Calculations on the In_Hf–N_O pair in monoclinic HfO₂ (charge +1, spin 1/2, on the O site with 3 Hf at a mean 2.08 Å, about C1 symmetry, nucleus: Hf with 6 O at 2.05 to 2.24 Å and 1 N at 2.25 Å, 2.25 Å from the atom with the most spin) with r2SCAN on HSE06 geometries yield a Voronoi spin population of the atom of -0.006 electrons.